Simulation summary

AM05 gives Na_Al in gamma′-AlPt3 (substituted fraction x = 1/8) (remark: doubtful: it includes the strain energy of another functional's geometry) a substitution energy E_sub of 2.88 eV.
PET-OMat-S (machine-learned potential) predicts that As_Mo (site 1 of 2) in trigonal MoN (P31c, no. 159) (substituted fraction x = 1/24) has a substitution energy E_sub of 4.27 eV.
HSE06 gives Fe_Al in α-Al2O3 (substituted fraction x = 1/16) (remark: doubtful: two programs disagree under PBEsol) a substitution energy E_sub of 4.01 eV.
MACE-MPA-0 (machine-learned potential) predicts that Se_Br in orthorhombic TiOBr (Pmmn, no. 59) (substituted fraction x = 1/8) (remark: doubtful: it includes the strain energy of another functional's geometry) has a substitution energy E_sub of 0.64 eV.
LDA predicts that Os substituting for Fe in FeAl3 (P42/mnm) (1 in 8) (remark: doubtful: it includes the strain energy of another functional's geometry) has a substitution energy E_sub of 0.23 eV.
LDA predicts that Ag_Pd in cubic PdSc2 (Fd-3m, no. 227) (substituted fraction x = 1/8) (remark: doubtful: it includes the strain energy of another functional's geometry) has a substitution energy E_sub of 1.40 eV.
MACE-MPA-0 (machine-learned potential) gives Ti substituting for Al in Co2FeAl (Fm-3m) (1 in 8) a substitution energy E_sub of 0.53 eV.
LDA gives Hf substituting for V in V2MoSi (P42/mmc) (1 in 16) (remark: doubtful: it includes the strain energy of another functional's geometry) a substitution energy E_sub of 0.87 eV.